{"compound": "rhombohedral BaRh12Si6", "space_group": "R-3m, rhombohedral", "method": "r²SCAN", "mean atomic volume [Å³ per atom]": 15.4}
{"compound": "tetragonal Ti4VGe3", "space_group": "I4/mcm, tetragonal", "method": "r²SCAN", "energy cost of the most favourable interchange of two atoms of different species [eV]": 0.51}
{"compound": "tetragonal ScMnPt6", "space_group": "P4/mmm, tetragonal", "method": "r²SCAN", "calculated bandgap [eV]": 0.00}
{"compound": "monoclinic LaZrTa3O11", "space_group": "C2, monoclinic", "method": "r2SCAN+rVV10", "crystal density [g/cm³]": 7.42, "E_compound − E_competing phases [meV per atom]": 10, "cohesion energy [eV/atom]": 7.59}
{"compound": "monoclinic Y2Ta3Ge4", "space_group": "P21/c, monoclinic", "method": "r²SCAN", "mean atomic volume [Å³ per atom]": 18.6}
{"compound": "B2 RhGa(211) surface", "method": "r²SCAN", "WF [eV]": 4.70}
{"compound": "Ba5Sc6O14", "space_group": "Cmc21", "method": "PBE0", "net magnetic moment μ [μ_B/atom]": 0.00}
{"compound": "Ta2V3Os", "space_group": "P63/mmc", "system": "(11-23) surface", "method": "r²SCAN", "γ_surf [J m-2]": 3.35}